crystal & case & theory & remark & result \\
\hline
pristine molybdenum (110) substrate & C atom (in CH2O; bonded to 2 H and O, and to 2 Mo of the surface) of the adsorbed product of the step OMe* → H2C=O* + H* (earlier: OMe is adsorbed alone), surface concentration Γ = 0.89 nm⁻² & RPBE ΔSCF on r2SCAN+rVV10 geometries & the product may have lower forms & C 1s binding energy (referenced to the Fermi level, calibrated to one measured line) 285.30 eV \\
clean (0001)-oriented α-Al$_{2}$O$_{3}$ surface & C atom (bonded to 2 H, C and Al; C-C 1.54 Å, C-Al 1.99 Å) of intact adsorbed AlEt3, surface concentration Γ = 0.73 nm⁻² & PBEsol ΔSCF on r2SCAN+rVV10 geometries & its lab check passed, but had no case like this; at best metastable, as a reacted form is lower & C 1s XPS peak position on a binding-energy scale zeroed at the adsorbate-free surface's vacuum level and calibrated with one measured line 288.76 eV \\